ceria (CeO2) (space group Fm-3m, no. 225), (111) surface, slab thickness = 15.6 Å by hybrid DFT (HSE06) => surface energy per unit area 0.78 J/m2 [observed: CeO2 (Fm-3m): mean surface energy = 1.16 J/m² (surface enthalpy, anhydrous surface, averaged over facets, calorimetry on nanoparticles)]